DFT results

Within PBEsol, BeCl<sub>6</sub>GeK<sub>2</sub> (space group R3) is found to have an elastic constant C13 of 5.70 GPa, an elastic constant C33 of 6.76 GPa, an elastic constant C44 of 3.84 GPa, a Poisson's ratio (Hill average) of 0.320, a longitudinal speed of sound in a polycrystal of 2.392 km/s and a transverse speed of sound in a polycrystal of 1.230 km/s.
KIrS2 (space group P63/mmc) was studied in PBEsol, where its elastic constant C13 equals 43.59 GPa, its elastic constant C33 equals 87.20 GPa, its elastic constant C44 equals 32.80 GPa, its Poisson's ratio (Hill average) equals 0.273, its longitudinal speed of sound in a polycrystal equals 4.574 km/s and its transverse speed of sound in a polycrystal equals 2.556 km/s.
AsCdGeP (space group R3m) was studied in PBEsol, where its elastic constant C13 equals 35.36 GPa, its elastic constant C33 equals 109.7 GPa, its elastic constant C44 equals 22.55 GPa, its Poisson's ratio (Hill average) equals 0.343, its longitudinal speed of sound in a polycrystal equals 4.236 km/s and its transverse speed of sound in a polycrystal equals 2.069 km/s.
MgHf2C (space group R-3m) was studied in PBEsol, where its elastic constant C13 equals 35.82 GPa, its elastic constant C33 equals 171.6 GPa, its elastic constant C44 equals 20.99 GPa, its Drude plasma energy (mean over directions) equals 3.422 eV, its Drude plasma energy (along c) equals 2.529 eV and its resistivity times mean free path, ρλ (mean over directions) equals 18.84 10⁻¹⁶ Ω m².
Within PBEsol, Hf2CuSn (space group P4/mmm) is found to have an elastic constant C13 of 109.2 GPa, an elastic constant C33 of 175.4 GPa, an elastic constant C44 of 88.01 GPa, a Drude plasma energy (mean over directions) of 4.668 eV, a Drude plasma energy (in the basal plane) of 4.930 eV and a Drude plasma energy (along c) of 4.094 eV.
NiPb<sub>2</sub>Pt (space group P-3m1) was studied in HSE06, where its elastic constant C13 equals 75.03 GPa, its elastic constant C33 equals 200.2 GPa, its elastic constant C44 equals 50.08 GPa, its Poisson's ratio (Hill average) equals 0.336, its longitudinal speed of sound in a polycrystal equals 3.392 km/s and its transverse speed of sound in a polycrystal equals 1.685 km/s.
NbRh<sub>2</sub>Zn (space group P4/mmm) was studied in PBEsol, where its elastic constant C13 equals 197.4 GPa, its elastic constant C33 equals 253.4 GPa, its elastic constant C44 equals 105.4 GPa, its Drude plasma energy (mean over directions) equals 6.698 eV, its Drude plasma energy (in the basal plane) equals 6.638 eV and its Drude plasma energy (along c) equals 6.816 eV.
Within HSE06, GaKS<sub>4</sub>Si (space group I-4) is found to have an elastic constant C13 of 17.67 GPa, an elastic constant C33 of 33.56 GPa, an elastic constant C44 of 13.64 GPa, a Poisson's ratio (Hill average) of 0.262, a longitudinal speed of sound in a polycrystal of 4.381 km/s and a transverse speed of sound in a polycrystal of 2.488 km/s.